First-principles data

According to DD-PBE0 on HSE06 geometries, the complex formed by Hf replacing Al and Li replacing Al in AlN (charge +1, spin 1, about Cs symmetry, nucleus: Li with 4 N at 1.93 to 2.14 Å, part of the defect, 2.14 Å from the atom with the most spin) has an isotropic HFCC of ⁷Li of 6.52 MHz, a dipolar HFCC A_dip of ⁷Li (A∥ = A_iso + 2A_dip) of -1.98 MHz, an e²qQ/h for ⁷Li of 0.28 MHz and a spin density integrated over the atom's Voronoi cell of 0.087 electrons.

According to r²SCAN on HSE06 geometries, the complex formed by Al replacing Si and B replacing C in 4H-SiC (P6₃mc) (4H polytype, charge -1, spin 1/2, on the hexagonal site of Si and the quasi-cubic site of C, about Cs symmetry, nucleus: C with 4 Si at 1.88 to 1.90 Å, 2.99 Å from the atom with the most spin) (remark: in a test radical the isotropic part was over 25% off the all-electron value) has a carbon-13 contact hyperfine coupling of 17.1 MHz and a ¹³C anisotropic hyperfine parameter b (A∥ = a + 2b) of 4.18 MHz.

At the r²SCAN+rVV10 level, polar orthorhombic (Pca21) ZrO2 with Nd on 6.25% of the cation sites and compensating vacancies on 1.56% of the O sites ((111) film at +2% biaxial strain, one quasi-random Zr30Nd2O63 cell, uniform polarization reversal with oxygen crossing the cation planes, through Pbcm) (remark: not checked against measurements) shows an energy barrier for polarization reversal of 138.6 meV per formula unit, a total energy change on polarization reversal with the dopant configuration frozen of -0.7 meV per formula unit, a spontaneous polarization Ps (half the switched charge along c) of 70.1 μC/cm² and a spontaneous polarisation normal to the film surface, Ps,⊥ of 39.8 μC/cm².

At the HSE06-D3(BJ)//r²SCAN+rVV10 level, the etch step (*NH)(*O)2SiF + HF(g) + NH3(g) → (*O)2SiF2···*NH2 + NH3(g) (HF adding across the Si-N back bond, with NH3 as the proton's relay; NH in place of one of the site's O neighbours) on SiO₂(101) (α-cristobalite) with a surface hydroxyl density of 4.9 nm⁻² in the form of single silanols (1.63 nm² cell) (remark: not checked against measurements) shows an overall reaction energy, separated reactants to separated products of -0.45 eV, a reaction energy to the adsorbed products, referenced to the separated reactants, excluding desorption of -1.06 eV and an energy to desorb the gaseous product of 0.61 eV.

At the optB88-vdW//rev-vdW-DF2 level, the reaction Hf(NH3)I2* → HfI2* + NH3* on Hf/N-terminated HfN(100) (remark: this method puts whole depositions too far uphill) shows a reaction energy relative to isolated adsorbed species, without coadsorbate interactions of -0.15 eV.

At the rev-vdW-DF2 level, the band of the skeletal bend at N bonded to two C and Ti (mixed with the skeletal bend at Ti bonded to three N, two O and three Ru; 2 modes per cell) at the reacting site after the step Ti(NMe2)4 → Ti(NMe2)3* + NMe2* on O/Ru(0001) at θ = 1/4 ML, hcp hollow sites, (2×2) (1.0 nm² cell) (remark: such values missed their lab check in r2SCAN+rVV10; the product may have lower forms) shows an intensity-weighted ⟨ν̃_harm⟩ of 346 cm^-1.

According to ωB97X-D3(BJ), the transition state of the gas-phase ligand exchange SiH2I2 + Si(CH3)3(N(CH3)2) → SiH2IN(CH3)2 + SiI(CH3)3 (singlet path) has an absolute value of the imaginary frequency of 112 cm^-1 and a Hirshfeld group charge Q of the atoms originating from the first reactant of -0.20 e.

At the r²SCAN+rVV10 on r²SCAN geometries level, the recoil ejection of SiF from the surface of Si(111), with one Cl on each top Si atom, then modified (Cl replaced by F: 0.9 per nm²) (kick along the outward normal to the group SiF as a whole, which has 3 Si-Si bonds to the surface and whose Si lies 2.07 Å below the highest atom, 1.15 nm² cell at 0 K) (remark: the same calculation in r2SCAN missed its lab check on differences between elements' cohesive energies) shows an energy required to fully detach neutral SiF without re-optimisation of either fragment of 6.40 eV.

At the r²SCAN+rVV10 level, a surface Rh atom (bonded to 9 Rh, and to Si of the adsorbate; 0.1 Å above the adsorbate-free surface's top heavy atom) beside intact adsorbed SiH2 on clean Rh(111) (coverage 1.01 per nm²) (remark: partly dissociated, with a bond stretched by over 18%; at best metastable, as a reacted form is lower) shows a d_min(Rh–Rh) of 2.64 angstrom, a max. Rh-Rh bond distance of 2.77 angstrom and a Rh(surface)-Si(adsorbate) bond distance of 2.28 angstrom.

At the r²SCAN+rVV10 level, Sr/W co-doped tetragonal Hf₀.₅Zr₀.₅O₂ (P42/nmc) with 3.12% Sr and 3.12% W on the cation sites (stress-free, one quasi-random Hf15Zr15SrWO64 cell) shows a Sr effective coordination number of 7.9, a mean bond distance of Sr to its bonded neighbours of 2.423 angstrom, a Hf effective coordination number of 6.5, a mean bond distance of Hf to its bonded neighbours of 2.136 angstrom, a Zr effective coordination number of 6.6 and a mean bond distance of Zr to its bonded neighbours of 2.148 angstrom.

At the DFT-r2SCAN level, an O atom (bonded to 1 In and 2 Ga; 3.70 Å from the defect) at an O vacancy (charge 0; the missing O was bonded to 2 In and 1 Ga; nearest metals Ga at 1.5 Å, In at 2.4 Å, In at 2.5 Å, Zn at 2.9 Å and Ga at 2.9 Å) in amorphous In-Ga-Zn oxide (In:Ga:Zn = 2:3:1) (remark: not checked against measurements; a learned potential made the glass; with the core hole its sign may differ) shows an initial-state contribution to the O 1s binding energy shift from the average over O atoms in the defect-free film of -0.30 eV and an O 1s BE shift (initial state only, same atom, defective minus pristine) of 0.06 eV.

At the PBEsol on HSE06 geometries level, the complex formed by Al replacing Hf and Y replacing Hf in ordered Hf₀.₅Zr₀.₅O₂ (Pc) (polar orthorhombic phase, Hf and Zr in alternate (001) planes, charge -1, spin 1/2, about C1 symmetry, nucleus: Al with 6 O at 1.90 to 2.01 Å, part of the defect, 1.9 Å from the atom with the most spin) (remark: this charge is never the stable one) shows a quadrupole coupling constant CQ(²⁷Al) of -4.39 MHz and a spin density integrated over the atom's Voronoi cell of -0.007 electrons.